DFT results

* FeRuSnZr (F-43m): SevenNet-l3i5 (machine-learned potential) atomic volume 16.5 Å³/atom